Calculated properties

When Te at the C position (Te_{C}) in 3C-silicon carbide (in the q = +2 charge state) is calculated with HSE06 (partly with r2SCAN force constants) + T-matrix (remark: not checked against measurements; the defect's scattering is probably a little low; a weak resonance can come from the cell's size), the frequency of resonant phonon scattering is 4.1 THz.